GaAlAsP (R3m) | hybrid DFT (HSE06) | theoretical smallest direct band-gap energy Eg,dir 2.23 eV
Nd2Ir (Pnma) | r²SCAN, harmonic | lowest zone-centre optical mode frequency calculated with r2SCAN (negative if imaginary) 35 cm-1 | r2SCAN wavenumber of the highest optical mode at Γ excluding the non-analytical term 151 cm-1 | lowest cell-doubling phonon frequency (r2SCAN, negative if imaginary) 20 cm-1 | frequency of the most unstable phonon mode from r2SCAN (negative, or 0 if all modes are stable) 0 cm-1 | highest frequency in the r²SCAN phonon dispersion 156 cm-1 | phonon DOS centroid (r2SCAN) 93 cm-1